Calculated properties

formula, case, functional, remark, ¹⁷O isotropic hyperfine coupling constant [MHz], principal ¹⁷O hyperfine coupling constant of smallest magnitude [MHz], ¹⁷O hyperfine principal value (intermediate in magnitude) [MHz], largest-magnitude principal value of the ¹⁷O hyperfine tensor [MHz]
"InGaZnO₄ (amorphous, low density, 5.24 g/cm³)", "O atom (neighbours Ga at 1.82 Å (which has 3 O), In at 2.09 Å (5 O), In at 2.14 Å (5 O); 3.21 Å from the defect) at an O vacancy holding one H (charge 0; as H on metal; the missing O was bonded to 1 Ga and 2 Zn; nearest metals Ga at 1.7 Å, Zn at 1.8 Å, Zn at 1.8 Å, In at 3.1 Å and Zn at 3.5 Å)", LAK on r2SCAN geometries, not checked against measurements; a learned potential made the glass; it may ionize in a larger cell; this form is never the stable one in HSE06, -38.3, -30.7, -31.0, -53.2